{"compound": "cubic Pt3RhSc4", "space_group": "Im-3m", "method": "DFT-r2SCAN", "density [g/cm³]": 10.33, "energy above competing phases [meV/atom]": 20, "cohesive energy [eV/atom]": 6.05, "states at Fermi level [per eV per atom]": 0.53}
{"compound": "GaTe", "space_group": "P-3m1", "system": "temperature: 600, bands: hse06, carriers: holes, doping: 19", "method": "phonons at Γ and the response to a field (r2SCAN+rVV10)", "static permittivity, as AMSET was given it": 10.7, "polar phonon's effective energy [meV]": 25}
{"compound": "Ti3WC4", "space_group": "I4/mmm", "method": "DFT-r2SCAN", "net magnetic moment [μB/atom]": 0.00}
{"compound": "monoclinic Na3S6ScY2", "space_group": "C2/m", "method": "DFT-r2SCAN", "shear modulus [GPa]": 35, "Young's modulus [GPa]": 85}